Calculated properties

Within DFT-PBEsol, L12 Ni3Fe (Pm-3m) (remark: doubtful) is found to have an average Fermi velocity of 3.199 10⁵ m/s.
Within DFT-PBE, δ-TiH₂ is found to have an average Fermi velocity of 1.896 10⁵ m/s.
La3Al (Pm-3m) was studied in DFT-PBEsol (remark: doubtful), where its average Fermi velocity equals 3.136 10⁵ m/s.
In₂NP (P-6m2) was studied in PBE+D4, where its average Fermi velocity equals 2.298 10⁵ m/s.
Within DFT-PBEsol, Eu₂SeTe (R-3m) (+1.6% biaxial strain in the (0001) plane) is found to have an average Fermi velocity of 1.403 10⁵ m/s and a largest local magnetic moment (spin contribution) of 6.809 Bohr magnetons.
Within rSCAN, B2 FeTi is found to have an average Fermi velocity of 5.470 10⁵ m/s.
Within revTPSS, ZrTiGe₂ (R-3m) (+1.6% uniaxial strain along [0001], other dimensions held) (remark: doubtful) is found to have an average Fermi velocity of 3.802 10⁵ m/s.
Within WC, InGaNAs (P3m1) (remark: doubtful) is found to have an average Fermi velocity of 3.518 10⁵ m/s.
InGaNSb (P3m1) (-2% biaxial strain in the (0001) plane) was studied in LAK (remark: doubtful), where its average Fermi velocity equals 4.991 10⁵ m/s.
CuAl₃ (R-3m) was studied in DFT (LDA) (remark: doubtful), where its average Fermi velocity equals 10.25 10⁵ m/s.
ZrS (P6₃/mmc) was studied in DFT-PBE (remark: doubtful), where its average Fermi velocity equals 3.585 10⁵ m/s.
TlInNP (R3m) was studied in r2SCAN+SOC (remark: doubtful), where its average Fermi velocity equals 3.350 10⁵ m/s.
AuScAsCl (P3m1) was studied in PBE+rVV10L (remark: doubtful), where its average Fermi velocity equals 1.816 10⁵ m/s.
Within DFT (r2SCAN), MoAg (Cmmm) (remark: doubtful) is found to have an average Fermi velocity of 5.390 10⁵ m/s.
Mn2SeTe (P-6m2) was studied in DFT-PBEsol, where its average Fermi velocity equals 3.297 10⁵ m/s and its largest local magnetic moment (spin contribution) equals 3.668 Bohr magnetons.
AgTe₂Se (I4/mmm) was studied in SCAN, where its average Fermi velocity equals 8.201 10⁵ m/s.
Zr₂CN (R-3m) was studied in DFT (LDA), where its average Fermi velocity equals 8.354 10⁵ m/s and its ΔE (vs. Fmmm phase) equals 2.16 meV per atom.
LiCdAuSn (F-43m) was studied in optB88-vdW (remark: doubtful), where its average Fermi velocity equals 10.03 10⁵ m/s.
Within DFT (r2SCAN), TiTe (Fm-3m) (remark: not the ground state; doubtful) is found to have an average Fermi velocity of 1.799 10⁵ m/s.
Within DFT (LDA), ZnCuO₂ (P4mm) (on the lattice of ZnSnO2) is found to have an average Fermi velocity of 4.960 10⁵ m/s.
Within DFT (r2SCAN), AsAlNSb (P3m1) (on the lattice of InAlNSb) (remark: doubtful) is found to have an average Fermi velocity of 7.463 10⁵ m/s.
Within PW91, simple cubic Ge (remark: doubtful) is found to have an average Fermi velocity of 13.88 10⁵ m/s.
InCu₂ (P-3m1) was studied in DFT (r2SCAN) (remark: doubtful), where its average Fermi velocity equals 10.42 10⁵ m/s.
TlGaBi₂ (P4/mmm) (+1.6% uniaxial strain along [100]) was studied in DFT-PBEsol (remark: doubtful), where its average Fermi velocity equals 6.372 10⁵ m/s and its E(ε) − E(0) equals -0.574 meV per atom.
L12 Cu₃Au was studied in revPBE (remark: doubtful), where its average Fermi velocity equals 8.602 10⁵ m/s.
Within DFT-PBEsol, NaSn₃ (Pm-3m) (+2.4% uniaxial strain along [001], other dimensions held) (remark: doubtful) is found to have an average Fermi velocity of 6.903 10⁵ m/s.
Within DFT-PBE, TaNbAsP (Imm2) (-1.5% biaxial strain in the (001) plane) is found to have an average Fermi velocity of 3.349 10⁵ m/s, an E(ε) − E(0) of 8.293 meV per atom and a ⟨σ∥⟩ (tension positive) of -5.186 GPa.
IrPt₂ (Immm) (+2% biaxial strain in the (001) plane) was studied in DFT-PBE, where its average Fermi velocity equals 3.450 10⁵ m/s, its E(ε) − E(0) equals 15.75 meV per atom and its ⟨σ∥⟩ (tension positive) equals 8.548 GPa.
Within DFT (r2SCAN), PtCu₃ (Pm-3m) (remark: doubtful) is found to have an average Fermi velocity of 6.477 10⁵ m/s.
Within DFT-PBE, RuSi (P6₃/mmc) (at 4.5 GPa) (remark: doubtful) is found to have an average Fermi velocity of 2.346 10⁵ m/s.
Ag3Pt (Pm-3m) (+1.5% biaxial strain in the (001) plane) was studied in DFT-PBEsol, where its average Fermi velocity equals 8.364 10⁵ m/s, its E(ε) − E(0) equals 1.542 meV per atom and its ⟨σ∥⟩ (tension positive) equals 1.263 GPa.
Within DFT (r2SCAN), GaTe (Pm-3m) is found to have an average Fermi velocity of 8.563 10⁵ m/s.